Calculated properties

Within DD-PBE0 on HSE06 geometries, Fe on Ga's site next to interstitial Li in wurtzite GaN (P63mc) (charge 0, spin 2, about Cs symmetry, nucleus: Ga with 4 N at 1.91 to 1.96 Å, 3.06 Å from the atom with the most spin, mean of 2 alike) (remark: the isotropic part lacks core polarization) is found to have an isotropic ⁶⁹Ga hyperfine coupling a of 10.2 MHz and an axial ⁶⁹Ga hyperfine coupling b (A∥ = a + 2b) of 0.76 MHz.